With r²SCAN, we obtain for rhombohedral WNa3O3F3 [R3, #146] (under uniaxial strain of +2.4% in the [0001] direction, other dimensions fixed) a nearest-neighbor distance averaged over all atoms of 2.034 angstrom, a smallest first-neighbour distance of tungsten of 1.771 angstrom and a distance from W to its farthest first-shell neighbor of 1.771 angstrom.